Simulation summary

## vacant N site near the boundary between non-crystalline Al2O3 and non-crystalline Si3N4, 1.8 Å into the amorphous Si3N4 from interface 2, at a site bonded to 3 Si
HISS results
remark: one site in one model; shallow levels aren't counted
stable charge with the Fermi level at the VBM of amorphous Si3N4: 3 e
stable charge with the Fermi level at the CBM of amorphous Si3N4: -1 e